DFT results

Crystal, Space group, Theory, Mean atomic volume [Å³/atom]
Zn4SSeTe2, I-42m, PET-OMAD-S (machine-learned potential), 24.2
NbMo3Al4, Pm, HSE, 15.4
ordered Mg0.8Zn0.2O, R3m, r²SCAN+D4, 11.8
In4SbPBi2, I-4, HSE, 33.9